Simulation summary

Q: What does PBEsol (partly with r2SCAN force constants) + T-matrix and Boltzmann transport give for a C-on-Zn substitution in zinc-blende ZnSe (neutral charge state) (remark: the same calculation in r2SCAN missed its lab check; from a small supercell, whose images affect the defect strongly)?
A: The lattice thermal conductivity (LTC) with 1 × 10^17 defects/cm^3 at T = 300 K is 18.1 W/m·K, the lattice thermal conductivity at 300 K for a defect concentration of 1 × 10¹⁸ cm⁻³ is 17.9 W/m·K, the phonon contribution to the thermal conductivity at 300 K with 1 × 10¹⁹ defects per cm³ is 16.3 W/m·K, the κ_latt(300 K) at a defect concentration of 1×10²⁰ cm⁻³ is 10.5 W/m·K and the lattice part of the thermal conductivity at 300 K with 1 × 10²¹ defects per cm³ is 4.23 W/m·K.

Task: estimate the HSEsol result for a defect pair of a Hf-on-Ga substitution and a Li-on-Ga substitution in β-gallium oxide [C2/m] (most favourable atomic arrangement for each defect charge) (remark: not checked against measurements).
Answer: relaxation volume in charge state -1 with the Fermi level at the valence band maximum 10.0 Å^3, Ω_rel for q = -1 with E_F at the conduction-band minimum 2.9 Å^3, ∂E^f/∂ε_biax, (001) plane, tensile ε > 0, q = -1, E_F = VBM -141 meV/% and dE^f/dε under [100] uniaxial tension, charge state -1, E_F = E_V -38 meV/%

Task: estimate the RPBE//rev-vdW-DF2 result for the reaction SiCl4* → SiCl3* + Cl* on Si-terminated PtSi(011) (axes b < a < c) precovered with 5.7 Cl per nm² (1.58 nm² surface supercell) (remark: the barrier may be too high, as the path starts above the reactants' lowest state; the saddle has no imaginary mode on a rigid slab; the layer rearranges into a higher form than its reference, and a lower one may exist).
Answer: apparent activation barrier, referenced to the gas-phase reactant 3.63 eV and ΔΔE_TS (covered − clean, each vs. gas phase) 2.60 eV

Task: estimate the one-shot HSE06 on r2SCAN+rVV10 orbitals and geometries result for an unsupported (-111) nanosheet comprising 6 cationic layers of m-ZrO2 (P21/c) (with 2 H2O taken up on each face, doped with 1 Ti for Zr per 44 Å² cell, dopants in the second cation layer) (remark: the same calculation in r2SCAN+rVV10 missed its lab check).
Answer: segregation energy relative to the slab center (negative = favorable) -0.004 eV per Ti

Q: What does HSE06 hybrid DFT give for a defect pair of a Ca-on-Zr substitution and a N-on-O substitution in monoclinic zirconia [P21/c] (charge +2, spin 1/2, on the O site with 3 Zr at a mean 2.09 Å, about C1 symmetry, nucleus: Zr with 7 O at 2.04 to 2.32 Å, 3.12 Å from the atom with the most spin) (remark: the isotropic part lacks core polarization)?
A: The Zr-91 spin-dipolar hyperfine constant A_dip (A∥ = A_iso + 2A_dip) is -2.20 MHz.

Q: What does r2SCAN+rVV10//rev-vdW-DF2 give for the reaction RuCl2* → RuCl* + Cl* on Ru/Si-terminated CsCl-type RuSi(110) precovered with 14.4 Si per nm² (0.97 nm² cell) (remark: this method puts whole depositions too far uphill; the surface itself rearranges; an adsorbed state may be short-lived)?
A: The energy of reaction with all species adsorbed separately is -0.70 eV.

Task: estimate the ωB97M-V/C-PCM//B3LYP-D4 result for the wet-etch step in which aqueous F⁻ breaks the Si-O bond of the SiO2 cluster model SiF3-OSiH3 (4 additional explicit water molecules, 1 M etchant, associative mechanism) (remark: this method missed its lab check).
Answer: ΔG of the product complex vs. separated reactants (25 °C) -29.6 kJ/mol

Task: estimate the harmonic transition-state theory on RPBE//rev-vdW-DF2 result for MoOCl4* → MoCl4* + O* on Mo(110) precovered with 5.3 CO/nm² (1.12 nm² surface supercell) (remark: the saddle has no imaginary mode on a rigid slab; the layer rearranges into a higher form than its reference, and a lower one may exist; any barrier to entering the layer is left out; may be too fast, as any rise to the separated fragments isn't counted; further bonds break past the saddle).
Answer: log10(s_r) at 300 °C, with s_r the reactive sticking coefficient without blocking by the layer 0.0